PBEsol predicts that a tantalum atom occupying a tungsten lattice site (TaW) in monoclinic WP₂ (substituted fraction x = 1/12) has a substitutional energy of -0.69 eV. PET-OMat-S (machine-learned potential) predicts that the (001) surface of KGaSe2 (space group C2/c) (16.1 Å film) has a surface energy γ of 0.26 J/m^2. PET-OMat-S (machine-learned potential) predicts that the (100) surface of InMnF3 (space group Ama2) (8.1 Å film) (remark: not the ground state) has a surface energy γ of 0.19 J/m^2. r2SCAN predicts that a cadmium atom occupying a bismuth lattice site (CdBi) in a sheet of ordered BiSbS₁.₅Te₁.₅ (substituted fraction x = 1/4) has an a of 4.148 angstrom, a lattice parameter b of 7.088 angstrom, an out-of-plane distance between the outermost atoms of 7.764 angstrom, a mean dopant-site bond length (CN = 6) of 3.054 angstrom and an areal strain based on area per atom of -0.511 %. r²SCAN+rVV10 predicts that the (001) face of Au₃Ag₄ (space group #12) (12.5 Å thick layer) (remark: doubtful) has an electronic density of states near the Fermi level (within about 0.2 eV) of 0.240 states/eV per atom. HSE06 gives a neutral Ga vacancy (site 4 of 6) in Ga3PAs2 (space group P3m1) (36-atom cell) (remark: doubtful: a missing or small moment may come from starting with too little spin, or none) a calculated widest gap in the density of states around EF of 0.762 eV and a calculated HOMO-LUMO energy gap ΔEHL of 0.000 eV. HISS gives a neutral platinum-on-chromium antisite defect (PtCr) in CrPt₃ (space group #139) (32-atom supercell) an electronic density of states near the Fermi level (within about 0.4 eV) of 0.525 states/eV per atom, a spin polarization near the Fermi level of -16.32 %, a net spin magnetic moment per cell of 6.859 μB and a largest local spin magnetic moment μ_spin of 3.668 μB. r²SCAN+D3(BJ)+SOC gives the (100) face of BaPt₂Ga₂ (space group #129) (8.9 Å thick layer) an electronic density of states near the Fermi level (within about 0.2 eV) of 0.447 states/eV per atom. r2SCAN gives the (100) face of FeIrPt₆ (space group #139) (7.7 Å thick layer) a surface energy γ of 2.31 J/m^2. r²SCAN+SOC predicts that B2 PdCu (remark: doubtful: the average over energy may be far from the value at the Fermi level itself, and can even change the other way) has an electronic density of states near the Fermi level (within about 0.4 eV) of 1.017 states/eV per atom. PBEsol gives a zirconium atom occupying a niobium lattice site (ZrNb) (site 1 of 2) in CoNb₃S₆ (space group #182) (substituted fraction x = 1/12) an electronic density of states near the Fermi level (within about 0.4 eV) of 0.484 states/eV per atom. PET-MAD-S 1.6 (machine-learned potential) gives a neutral Al vacancy (6-fold site) in Sr3Al11 (space group Immm) (42-atom cell, Al-rich) an E_f of 0.90 eV. r²SCAN+SOC predicts that the (11-20) surface of Zr2PtPdGa2 (space group P-6m2) (6.7 Å film) has a workfunction of 4.56 eV. HSE06 gives neutral interstitial tellurium (Teᵢ) in Pd₂Te₃ (space group #164) (30-atom simulation cell, Te-rich chemical potentials) (remark: doubtful: it includes the strain energy of another functional's geometry) an E_f of 1.52 eV. HSE06 predicts that the (010) face of HfPt₃Pd₄ (space group #71) (4.0 Å thick layer) has a workfunction of 4.91 eV. SCAN+rVV10 predicts that a 2D sheet of MnSn₂O₂Cl₂ (space group #12) (2-layer slab) (remark: not the ground state) has an E_vac − E_CBM of 3.54 eV. HSE06 gives the (001) face of AlNbO₄ (space group #13) (7.3 Å thick layer) an E_vac − E_VBM of 7.65 eV. r2SCAN predicts that PtBiSe (space group #198) has an electronic density of states near the Fermi level (within about 0.4 eV) of 0.413 states/eV per atom. HISS predicts that the (001) face of BaY₃Ru (space group #51) (19.9 Å thick layer) has a workfunction of 2.74 eV. HSE06 gives the (010) face of SrV₂O₆ (space group #12) (3.6 Å thick layer) a calculated band gap of 3.94 eV. OFR2 gives the (110) face of Fe₂Ir₅Ni₂ (space group #12) (10.6 Å thick layer) (remark: not the ground state) a workfunction of 4.91 eV. PBEsol gives the (100) surface of ZrIrP (space group Pnma) (9.7 Å film) a calculated band gap of 0.00 eV. HSE06+D3(BJ) predicts that a neutral tantalum vacancy (VTa) in TaSe₂H (space group #160) (28-atom supercell) (remark: doubtful: the moment doesn't fit the electron count, so bands are partly filled on this k-mesh) has a calculated widest gap in the density of states around EF of 1.193 eV, a calculated HOMO-LUMO energy gap ΔEHL of 0.000 eV, a net spin magnetic moment per cell of 0.750 μB and a largest local spin magnetic moment μ_spin of 0.410 μB. PBEsol predicts that Hg2SiTe4 (space group I-42m) has a frequency of the lowest Γ-point optical mode (negative values denote imaginary frequencies) of 35.49 cm-1.